Computed values

We ran RPBE on atomic N adsorbed on bare tetragonal W2N(001), of the β-Mo2N type (areal density of adsorbates: 0.68 nm⁻²) (remark: the surface is metastable, as it has a lower form) and found that its shortest adsorbate–surface N–W distance is 1.98 angstrom.